Calculated properties

Formula & Symmetry & Functional & Result \\
\hline
Mg3RhAg2In3 & P-62m & r2SCAN meta-GGA & small-sphere absorption in water over the 400–700 nm range 13 μm²/μm³; small-sphere absorption in water over the 700–1350 nm range 4.3 μm²/μm³ \\
Sr$_{2}$Ag$_{4}$Zn$_{5}$ & Fmmm & r2SCAN meta-GGA & stiffness matrix element C$_{11}$ 84.4 GPa; stiffness matrix element C$_{12}$ 41.2 GPa; stiffness matrix element C$_{13}$ 61.3 GPa; stiffness matrix element C$_{22}$ 75.4 GPa; stiffness matrix element C$_{23}$ 46.9 GPa; stiffness matrix element C$_{33}$ 97.0 GPa \\
Cu7Ag & P-1 & r2SCAN meta-GGA & unscreened Drude plasma energy 8.80 eV; minimum Drude plasma frequency over polarization directions 8.61 eV; lowest bulk plasmon energy 9.47 eV; LSPR quality factor −ε′/ε″ (λ = 633 nm) 1.3; solar absorptance at zero transmittance 19 %; fraction of daylight transmitted by a 10-nm-thick film 41 % \\
BaCr$_{4}$S$_{7}$ & P2$_{1}$/c & HSE06 hybrid DFT & computed energy gap 1.6 eV \\
Y3Ga2 & P4/mbm & r2SCAN meta-GGA & first-neighbor distance r(Ga–Ga) 2.58 Å; distance between the nearest yttrium and gallium atoms 3.07 Å \\
Sc$_{4}$Pd$_{4}$Pt$_{5}$ & I4/m & r2SCAN meta-GGA & ε$_{2}$^inter(0.5 eV) 64; ε$_{2}$^inter(0.75 eV) 43; ε$_{2}$^inter(1 eV) 32; ε$_{2}$^inter(1.25 eV) 25; ε$_{2}$^inter(1.5 eV) 25; ε$_{2}$^inter(2 eV) 21 \\
SrMg$_{2}$Au$_{4}$Al & R$\bar{3}$m & r2SCAN meta-GGA & resistivity × MFP, worst axis 22.2 ×10⁻¹⁶ Ω m² \\
LaV(PO$_{4}$)$_{2}$ & C2 & r2SCAN+U & largest sphere-integrated spin magnetic moment 1.51 Bohr magnetons \\
Li4BiMnO6 & C2 & r2SCAN+U & magnitude of the Mn spin magnetic moment with spin-orbit coupling 3.33 Bohr magnetons \\
Mg$_{2}$HfTa$_{3}$N$_{6}$ & C2/m & r2SCAN meta-GGA & DOS(E$_{F}$) (with SOC) 0.25 per eV per atom; atomisation energy per atom including spin-orbit effects 6.44 eV per atom \\
TiNiP & P$\bar{6}$2m & r2SCAN meta-GGA & reflectance trough wavelength 670 nm; reflectance R(λ$_{dip}$) 45 % \\
Mg$_{6}$Ir$_{2}$Zn & P4$_{2}$/mnm & r2SCAN meta-GGA & ε$_{2}$^inter(3 eV) 13; ε$_{2}$^inter(5 eV) 5.1 \\
BaO2 & Cmce & r2SCAN meta-GGA & number of 5p electrons per barium atom in filled states 5.9; barium 5p band centre (filled states only, valence band top at zero) -11.46 eV; number of 2p electrons per oxygen atom in filled states 4.7; oxygen 2p band centre (filled states only, valence band top at zero) -3.00 eV \\
PtCu$_{2}$Au$_{8}$ & C2/m & r2SCAN meta-GGA & unscreened Drude plasma energy 7.28 eV; minimum Drude plasma frequency over polarization directions 7.18 eV; LSPR quality factor −ε′/ε″ (λ = 633 nm) 0.71; solar absorptance at zero transmittance 28 %; fraction of daylight transmitted by a 10-nm-thick film 35 %; hyperbolic spectral bandwidth Δ(ħω) 0.00 eV \\
ordered ScSb$_{0.25}$As$_{0.75}$ & Cmmm & r2SCAN meta-GGA & DOS(E$_{F}$) (with SOC) 0.12 per eV per atom \\
Sc$_{6}$C$_{3}$As & P2$_{1}$/m & r2SCAN meta-GGA & computed energy gap 0.0 eV \\
MgGa2Se2S2 & R-3m & r2SCAN+rVV10 & magnitude of the Ga quadrupole coupling constant 31.2 MHz; highest NQR transition frequency for Ga 15.6 MHz; EFG V$_{zz}$ (Se) -14.6 ×10²¹ V/m²; electric field gradient asymmetry η at the selenium nucleus 0.00; EFG V$_{zz}$ (S) 12.3 ×10²¹ V/m²; electric field gradient asymmetry η at the sulfur nucleus 0.00 \\
ordered Ba$_{0.75}$Sr$_{0.25}$Al$_{2}$ & R3m & r2SCAN meta-GGA & G 34.8 GPa; E 83.2 GPa; Poisson ratio (ν) 0.20; ρ$_{calc}$ 3.94 g/cm3; incompressibility K 45.7 GPa; universal anisotropy 0.00 \\
C$_{6}$H$_{5}$Cl$_{3}$Se & P$\bar{1}$ & HSE06 hybrid DFT & computed direct band gap 3.02 eV; computed E$_{g}$ (with SOC) 3.01 eV \\
NbPt5Zn4 & P4/mmm & r2SCAN meta-GGA & average QTAIM charge of Nb 1.24 e; average QTAIM charge of Pt -0.76 e; average QTAIM charge of Zn 0.65 e \\
KFe$_{4}$(PO$_{4}$)$_{3}$ & P2$_{1}$/c & r2SCAN+U & distance between the nearest phosphorus and oxygen atoms 1.51 Å; distance between the nearest iron and oxygen atoms 1.99 Å; distance between the nearest potassium and oxygen atoms 2.75 Å \\
Ba$_{2}$CuAsP & Cmc2$_{1}$ & r2SCAN+rVV10 & number of 4p electrons per arsenic atom in filled states 4.5; occupied As 4p band center relative to the Fermi level -1.44 eV; number of 3p electrons per phosphorus atom in filled states 4.7; occupied P 3p band center relative to the Fermi level -1.89 eV \\
MnNi$_{3}$ & C2/m & r2SCAN meta-GGA & unscreened Drude plasma energy 5.95 eV; minimum Drude plasma frequency over polarization directions 5.43 eV; lowest bulk plasmon energy 11.31 eV; LSPR quality factor −ε′/ε″ (λ = 633 nm) 0.27; solar absorptance at zero transmittance 35 %; fraction of daylight transmitted by a 10-nm-thick film 23 % \\
YCu$_{3}$S$_{3}$ & P$\bar{3}$1m & r2SCAN meta-GGA & distance between the nearest copper and sulfur atoms 2.31 Å; distance between the nearest yttrium and sulfur atoms 2.75 Å \\